Computed values

| compound | symmetry | case | functional | average Fermi velocity [10⁵ m/s] |
|---|---|---|---|---|
| AgCu2Au | P3m1 | on the lattice of AgCu2In | GGA-PBEsol | 10.62 |
| Tl3Al | P-6m2 | - | r²SCAN | 9.187 |